Computed values

Gd2V2O2Se3 (P3m1) / r²SCAN / net spin moment 0.0 μB/atom
SnMoO4F2 (P-1) / G0W0@r²SCAN / computed G0W0 band gap 4.85 eV
CaMg5O6 (calcium magnesium oxide) (C2/m) / HSE / computed bandgap energy 6.2 eV
intermetallic Ta4PtZn2 (P6222) / r²SCAN / G-modulus 103 GPa / E 266 GPa
Ti2HgC (titanium mercury carbide) (P-3m1) / r²SCAN / formation energy per atom -0.6 eV atom⁻¹
Sr7ZnIr16O48 (P31m) / r²SCAN / formation energy per atom -1.3 eV atom⁻¹
ordered W0.5Mo0.5Te2 (P-6m2) / r²SCAN+rVV10 / volumetric mass density 8.52 g/cm³ / formation energy with respect to competing phases 15 meV atom⁻¹ / energy of cohesion 4.26 eV atom⁻¹
Co2ZrGe (cobalt zirconium germanide) (Fm-3m), double counting: fixed, kelvin: 600 / r²SCAN+DMFT at 600 K with a fixed double counting / share of the density of states projected onto magnetic ions at the poorer gap edge in dynamical mean-field theory (0 if there is no gap or a wide band sets it) 0.00 %
PdSn4Te4 (palladium tin telluride) (P-43m), (100) facet / r²SCAN+rVV10 / VBM depth below vacuum 4.3 eV
intermetallic Fe3Zn (Fm-3m) / OFR2 / formation energy per atom 0.1 eV atom⁻¹
KY4Th3As6Te2 (P2/m) / r²SCAN / formation energy per atom -1.7 eV atom⁻¹
HfSn2O6 (hafnium tin oxide) (Cmmm), (100) facet / r²SCAN / γ_surf 1.3 J/m^2
GaAsO4 (112) (Cmcm) / r²SCAN / VBM depth below vacuum 8.2 eV
La3TaS7 (lanthanum tantalum sulfide) (P63) / r²SCAN / incompressibility 56 GPa
ZnBe4Te5 (zinc beryllium telluride) (Cmc21), H(i) center / r²SCAN, against HSE06's band edges / position of the defect's donor level below E_CBM 2.07 eV / energy of the defect's acceptor level (E_VBM = 0) 0.71 eV / min(ET − EV, EC − ET) for the deepest defect level 0.71 eV / formation energy of interstitial H⁺ with the Fermi level at the valence band maximum 1.50 eV
Li2BaMg2GeTe2 (R-3m) / HSE / computed direct band gap 1.42 eV / computed Eg^SOC 0.80 eV